Simulation summary

Sn$_2$PbBaO$_6$ [Imm2, orthorhombic] by MACE-MPA-0 (machine-learned potential) => heat of formation -1.94 eV per atom